Compound	Case	Theory	Remark	¹⁷O NMR quadrupolar coupling parameter C_Q [MHz]
amorphous InGaZnO4 of low density (4.75 g/cm³)	O atom (bonded to 2 In and 1 Zn; 3.75 Å from the defect) at an O vacancy (charge +2; the missing O was bonded to 2 In and 1 Ga; nearest metals In at 2.2 Å, Ga at 2.3 Å, Zn at 2.8 Å and In at 3.3 Å)	LAK on r2SCAN geometries	such values missed their lab check; a learned potential made the glass; includes a lasting rearrangement of the glass	3.61